Simulation summary

Y2Fe3Sn5 (C2/m) by r2SCAN => formation energy -0.17 eV/atom